crystal, symmetry, functional, mean atomic volume at T = 300 K from the PBEsol functional with lattice vibrations [Å3/atom]
LaPd₂Ga₂, "P4/nmm, No. 129", "PBEsol, at 300 K with vibrations", 19.33
PaBO₄, "I4₁/amd, No. 141", "PBEsol, at 300 K with vibrations", 10.92